- Al₂Ti₈C₃N₃ in No. 156, substitutional O on the N site (O(N)) (site 2 of 3), 16.7% O: HISS N(E) within ~0.4 eV of EF 0.285 states/eV per atom
- ZnTi₄N₃ in No. 194, substitutional C on the N site (C(N)) (site 2 of 2), 16.7% C: N12 N(E) within ~0.4 eV of EF 0.530 states/eV per atom
- Ag3BiSe4 in P-43m: r²SCAN N(E) within ~0.4 eV of EF 0.602 states/eV per atom
- Al₃Ag₄Co in No. 160: r²SCAN N(E) within ~0.4 eV of EF 0.363 states/eV per atom, spin polarization P close to the Fermi level -20.80 %, largest on-site spin moment 1.076 μ_B
- In2Al in Fddd: N12 (remark: doubtful) N(E) within ~0.4 eV of EF 0.409 states/eV per atom
- Bi₂PtSe in No. 166, substitutional Te on the Se site (Te(Se)), 1 in 7: r²SCAN N(E) within ~0.4 eV of EF 0.470 states/eV per atom
- Cu₃MoTe₄ in No. 215, substitutional Se on the Te site (Se(Te)), 1 in 16: r²SCAN N(E) within ~0.4 eV of EF 0.699 states/eV per atom
- Pd₂Pt₉Sb in No. 123, neutral Pt monovacancy (V(Pt)) (site 2 of 4), 24-atom cell: r2SCAN+D3(BJ)-ATM+SOC N(E) within ~0.4 eV of EF 0.980 states/eV per atom
- ZnAu₃Y₄ in No. 25, neutral Zn monovacancy (V(Zn)), 32-atom cell: GGA-PBEsol N(E) within ~0.4 eV of EF 0.831 states/eV per atom
- AlB2 in P6/mmm, Mn substituting for Al, 1 in 24: WC N(E) within ~0.4 eV of EF 0.140 states/eV per atom, spin polarization P close to the Fermi level 4.81 %, net μ_spin per cell 2.091 μ_B, largest on-site spin moment 1.945 μ_B
- ordered La₃AsSe₀.₅S₁.₅ in No. 12, neutral S antisite on the As site (S(As)), 36-atom cell: r²SCAN N(E) within ~0.4 eV of EF 0.479 states/eV per atom
- Al₄PdPt₃Sr₂ in No. 115, neutral Pt monovacancy (V(Pt)) (4-fold site), 30-atom cell: r2SCAN+D3(BJ) N(E) within ~0.4 eV of EF 0.446 states/eV per atom